DFT results

LAK + Boltzmann transport with a constant mean free path gives LaNi (Cmcm, no. 63) (DFT-r2SCAN optimised structure, a_0 < c_0 < b_0) (remark: not checked against measurements) a Δρ_⊥/ρ_0 (orbital, averaged over three axes, Bλ = 100 T·nm) of 1.5 %, a Δρ_⊥/ρ_0 (orbital, averaged over three axes, Bλ = 1000 T·nm) of 30 %, a longitudinal orbital MR (three-axis average, field × mean free path = 100 T nm) of 0.98 % and a longitudinal orbital MR (three-axis average, field × mean free path = 1000 T nm) of 19 %. r²SCAN + spin-orbit coupling + Boltzmann transport with a constant mean free path predicts that BLaNi4 (P6/mmm, no. 191) (DFT-r2SCAN optimised crystal structure) (remark: not checked against measurements) has a Δρ_⊥/ρ_0 (orbital, averaged over three axes, Bλ = 100 T·nm) of 2.1 %, a Δρ_⊥/ρ_0 (orbital, averaged over three axes, Bλ = 1000 T·nm) of 52 %, a longitudinal orbital MR (three-axis average, field × mean free path = 100 T nm) of 1.2 % and a longitudinal orbital MR (three-axis average, field × mean free path = 1000 T nm) of 30 %. r²SCAN + spin-orbit coupling + Boltzmann transport with a constant mean free path predicts that Ca2Pd3Sb4 (I4/mmm, no. 139) (DFT-r2SCAN optimised crystal structure) (remark: not checked against measurements) has a Δρ_⊥/ρ_0 (orbital, averaged over three axes, Bλ = 100 T·nm) of 3.7 %, a Δρ_⊥/ρ_0 (orbital, averaged over three axes, Bλ = 1000 T·nm) of 81 %, a longitudinal orbital MR (three-axis average, field × mean free path = 100 T nm) of 1.2 % and a longitudinal orbital MR (three-axis average, field × mean free path = 1000 T nm) of 15 %. r²SCAN + Boltzmann transport with a constant mean free path predicts that LaPt2Si2 (P4/nmm, no. 129) (DFT-r2SCAN optimised crystal structure) (remark: not checked against measurements) has a Δρ_⊥/ρ_0 (orbital, averaged over three axes, Bλ = 100 T·nm) of 2.5 %, a Δρ_⊥/ρ_0 (orbital, averaged over three axes, Bλ = 1000 T·nm) of 60 %, a longitudinal orbital MR (three-axis average, field × mean free path = 100 T nm) of 0.97 % and a longitudinal orbital MR (three-axis average, field × mean free path = 1000 T nm) of 16 %.